DFT results

Q: What does LDA (VWN) give for Se in R-3 (remark: doubtful: it includes the strain energy of another functional's geometry)?
A: The total-energy difference E − E_C2/c is -89.57 meV atom⁻¹.

Task: estimate the r2SCAN result for Ru5Ni in P-6m2 (+3.6% uniaxial strain along [1-100]).
Answer: avg. transverse strain εT -0.851 %

Q: What does r2SCAN+D3(BJ)+SOC give for K2Li2TiSe4 in C222?
A: The computed band gap is 2.0 eV.

Task: estimate the PBEsol result for BaVNiAs2 in I-4m2 (using the BaVNiP2 cell parameters).
Answer: N(E) within ~0.2 eV of EF 0.539 states/eV per atom, spin polarization near the Fermi level 61.01 % and maximum spin magnetic moment on a single atom 0.962 μ_B

Q: What does MACE-MPA-0 (machine-learned potential) give for Sr2Mo4SiGe3C2 in I4mm?
A: The bulk modulus B is 128 GPa.

Q: What does r2SCAN give for RbCdBiBr3Cl3 in P1 (remark: doubtful)?
A: The orientationally averaged effective hole mass (harmonic average) is 3.743 m_0.

Q: What does LDA give for In4PAsSb2 in R3m (under 1 GPa)?
A: The computed band gap is 0.0 eV.

Task: estimate the LDA result for Al6PAs5 in C222 ((001) in-plane biaxial strain of +0.75%).
Answer: computed band gap 1.3 eV

Task: estimate the AM05 result for BaP2 in I41/amd (remark: doubtful).
Answer: N(E) within ~0.2 eV of EF 0.317 states/eV per atom

Task: estimate the revTPSS result for ordered Hf0.5Zr0.5B2 in P6/mmm.
Answer: computed band gap 0.0 eV

Task: estimate the PBEsol result for Sr2ScRuO6 in Fm-3m (remark: not the ground state).
Answer: net magnetization 0.2 μB/atom

Q: What does HSE06 give for Ni3Zn2Al in Cmmm?
A: The cell volume per atom is 12 Å³/atom.